DFT results

The point defect Li_Sb in BiSbTe₃ (space group P2/m) (an ordered alloy) was studied in r2SCAN+rVV10, where its Bader charge of the Li atom in charge state -2 equals 0.89 e.